Computed values

When Mn₃Ti₂Gd [P4/mmm, tetragonal] is calculated with DFT (PBEsol) (remark: not the ground state), the elastic stiffness c13 is 81.05 GPa, the elastic stiffness c33 is 200.5 GPa, the elastic stiffness c44 is 31.56 GPa, the maximum spin magnetic moment on a single atom is 6.949 Bohr magnetons, the Poisson's ratio (Voigt–Reuss–Hill average) is 0.323 and the vL (polycrystal) is 4.849 km s⁻¹.

When PbSnGe₄S₂Te₄ [Cm, monoclinic] (-1.5% biaxial strain in the (001) plane) is calculated with HSE06 hybrid DFT, the calculated energy gap is 0.69 eV.

We ran vdW-DF on SnPb₃S₄ [P4/mmm, tetragonal] and found that its volume is 28.6 Å^3/atom.

When ZrHfS₃Te [P3m1, trigonal] (-0.75% biaxial strain in the (0001) plane) is calculated with HSE06+D3(BJ), the volume is 22.7 Å^3/atom.

When SnGe₂C [R3m, rhombohedral] (-2% biaxial strain in the (0001) plane) is calculated with DFT (PBEsol) (remark: doubtful), the ρ(300 K) is 78.4 uOhm cm.

When AlAu₃Ag [Cm, monoclinic] is calculated with PET-OMAD-S (machine-learned potential), the Hill shear modulus is 20.37 GPa, the Young's modulus (Voigt–Reuss–Hill average) is 58.18 GPa, the largest normal-mode wavenumber at the simulation cell's Brillouin-zone center is 207.9 cm⁻¹, the Poisson's ratio (Voigt–Reuss–Hill average) is 0.428, the vL (polycrystal) is 3.317 km s⁻¹ and the speed of sound (shear waves, polycrystal) is 1.179 km s⁻¹.

When Ni₂Co₂Mn [C2/m, monoclinic] is calculated with DFT-LDA (remark: doubtful: it includes the strain energy of another functional's geometry), the formation energy referenced to the I4/m phases of MnNi₄ and MnCo₄ is 30.26 meV atom⁻¹.

We ran HSE06 hybrid DFT on Sn₂CdZnSb₄ [I4̄, tetragonal] and found that its calculated lowest direct band-gap energy E_dir is 0.281 eV.

We ran DFT-LDA on Be₂LiKSb₂ [P3̄m1, trigonal] and found that its calculated lowest direct band-gap energy E_dir is 1.133 eV.

We ran DFT (PBEsol) on AuAgBa₂O₄ [C2/m, monoclinic] and found that its electron effective mass is 0.62 m_e.

When Al₂InBSb₄ [Amm2, orthorhombic] is calculated with r2SCAN meta-GGA, the electronic density of states near the Fermi level (within about 0.2 eV) is 0.035 states/eV per atom.

We ran optB88-vdW on TiNi4Ga [F-43m] and found that its electronic density of states near the Fermi level (within about 0.2 eV) is 0.896 states/eV per atom.

When In2GaAlP4 [Pm] (-1% uniaxial strain along [010]) is calculated with GFN1-xTB (tight binding), the energy relative to the unstrained structure is 0.633 meV atom⁻¹ and the uniaxial stress (+ tensile, − compressive) is -0.869 GPa.

When PbCrS₂ [R3̄m, rhombohedral] is calculated with HSE12s, the calculated energy gap is 0.00 eV.

We ran DFT-LDA on zinc-blende CdTe (+4.5% uniaxial strain along [110]) and found that its energy relative to the unstrained structure is 8.530 meV atom⁻¹ and its uniaxial stress (+ tensile, − compressive) is 1.796 GPa.

When IrAuS₂ [R3̄m, rhombohedral] is calculated with DFT (PBEsol), the calculated lowest direct band-gap energy E_dir is 1.342 eV.

When In₂MgGeO₆ [R3̄, rhombohedral] is calculated with HSE06 hybrid DFT, the calculated lowest direct band-gap energy E_dir is 3.742 eV.

When Cd2HgZnTe4 [P3m1] is calculated with DFT-LDA, the elastic stiffness c33 is 85.91 GPa, the elastic stiffness c44 is 13.63 GPa, the Poisson's ratio (Voigt–Reuss–Hill average) is 0.344, the vL (polycrystal) is 3.255 km s⁻¹, the speed of sound (shear waves, polycrystal) is 1.586 km s⁻¹ and the Debye temperature (elastic) is 167.0 K.

We ran PET-MAD-S 1.6 (machine-learned potential) on AuLiP₂ [C2/m, monoclinic] and found that its wavenumber of the lowest-lying optical phonon at the Brillouin zone centre (negative if imaginary) is 104.3 cm⁻¹.

When Al₃AuRh₂Zr₃ [P6̄2m, hexagonal] is calculated with PET-MAD-S 1.6 (machine-learned potential), the volume is 17.6 Å^3/atom.

We ran r2SCAN meta-GGA on LuRb₃BrCl₅ [P1, triclinic] and found that its ΔEf is -2.39 eV/atom.

When ZnAgYCa [F4̄3m, cubic] is calculated with DFT (PBEsol) (remark: doubtful), the average Fermi velocity is 4.572 10⁵ m/s.

When TiNbB₄ [P6/mmm, hexagonal] is calculated with DFT-LDA, the volume is 8.6 Å^3/atom.

We ran optB88-vdW on Ba₄P₂O [Cmce, orthorhombic] (+0.5% biaxial strain in the (001) plane) and found that its calculated lowest direct band-gap energy E_dir is 1.222 eV.